First-principles data

| Formula | Space group | Case | Method | Remark | Result | observed |
|---|---|---|---|---|---|---|
| YTa3N6 | P21/m | P substituting for N (site 1 of 6), 2.78% P | RS-DDH+SOC | - | calculated widest gap near the Fermi level 0.980 eV; calculated gap between filled and empty levels 0.980 eV | - |
| CsCuC2 | P42/mmc | N substituting for C, 1 in 16 | DFT-HSE06 | - | calculated widest gap near the Fermi level 2.471 eV; calculated gap between filled and empty levels 0.000 eV | - |
| HfSn3S6Se2 | C2/m | neutral S-on-Se antisite, 24-atom cell | DFT-PBEsol | - | calculated widest gap near the Fermi level 0.348 eV; calculated gap between filled and empty levels 0.348 eV | - |
| SrZrAs2O8 | #12 | Sn at the As position (SnAs), 1 of 6 replaced | DFT-HSE06 | - | calculated widest gap near the Fermi level 2.831 eV; calculated gap between filled and empty levels 2.586 eV; net spin moment of the cell 1 μB; largest spin moment on one atom 0.855 μB | - |
| monoclinic WO3 | #14 | Pd at the W position (PdW) (site 1 of 2), 1 of 8 replaced | vdW-DF2 | doubtful: the moment doesn't fit the electron count, so bands are partly filled on this k-mesh | calculated widest gap near the Fermi level 0.879 eV; calculated gap between filled and empty levels 0.000 eV | WO3 (P21/c): band gap 2.6 eV (n-type) |
| K2TlCl3 | #71 | neutral Cl vacancy (VCl) (site 2 of 2), periodic cell with 30 atoms | TPSSh | - | calculated widest gap near the Fermi level 2.927 eV; calculated gap between filled and empty levels 1.082 eV; net spin moment of the cell 1 μB; largest spin moment on one atom 0.103 μB | - |
| Mg2CdZnO4 | P-4m2 | neutral Cd-on-Zn antisite, 32-atom cell | DFT-r2SCAN | - | calculated widest gap near the Fermi level 1.785 eV; calculated gap between filled and empty levels 1.785 eV | - |
| BS2 | #14 | Te at the S position (TeS) (site 2 of 4), doped with 3.12% tellurium | HISS+SOC | - | calculated widest gap near the Fermi level 3.291 eV; calculated gap between filled and empty levels 3.291 eV | - |
| ordered Hg0.25Zn0.75Se0.25Te0.75 | #156 | - | r2SCAN+rVV10 | - | calculated widest gap near the Fermi level 0.253 eV; calculated gap between filled and empty levels 0.253 eV | - |
| ε-FeSi | #198 | - | DFT-HSE06 | - | calculated widest gap near the Fermi level 1.465 eV; calculated gap between filled and empty levels 1.465 eV | band gap 0.04 eV (approximate, correlated semiconductor, low-temperature gap) |
| Hf2SnGeO8 | Pm | Ta substituting for Sn, 1 in 4 | DFT-HSE06 | - | calculated widest gap near the Fermi level 3.427 eV; calculated gap between filled and empty levels 0.717 eV; net spin moment of the cell 1 μB; largest spin moment on one atom 0.445 μB | - |
| WMoSe3Te | P-3m1 | As substituting for Se (site 1 of 3), 1 in 24 | optB88-vdW | - | calculated widest gap near the Fermi level 0.207 eV; calculated gap between filled and empty levels 0.000 eV | - |
| LiLuS2 | #166 | neutral Li vacancy (VLi), periodic cell with 28 atoms | rev-vdW-DF2 | - | calculated widest gap near the Fermi level 2.027 eV; calculated gap between filled and empty levels 0.000 eV | - |
| SnZnS2 | - | In substituting for Zn in a sheet, 1 in 8 | HSE12 | doubtful | calculated widest gap near the Fermi level 1.051 eV | - |
| FeAsO4 | #2 | neutral O vacancy (VO) (site 2 of 4), periodic cell with 36 atoms | DFT-HSE06 | - | calculated widest gap near the Fermi level 2.669 eV; calculated gap between filled and empty levels 2.669 eV; net spin moment of the cell 0.000 μB; largest spin moment on one atom 4.091 μB | - |
| ordered GaAs0.5Sb0.5 | #31 | Al at the Ga position (AlGa) (site 3 of 4), 1 of 16 replaced | evGW0@r2SCAN | - | calculated widest gap near the Fermi level 0.950 eV; calculated gap between filled and empty levels 0.950 eV | undoped GaAs0.5Sb0.5 (alloy, F-43m): band gap 0.81 eV |